- RbHS (space group P21/m): DFT-HSE06 mean Rb-site bond distance (CN = 10) 3.398 Å